First-principles data

FePtPdNi5 (P4/mmm, no. 123) by DFT (r2SCAN) → electronic density of states near the Fermi level (within about 0.2 eV) 0.857 states/eV per atom, spin polarization near the Fermi level -61.40 %, largest atomic spin magnetic moment 3.190 μ_B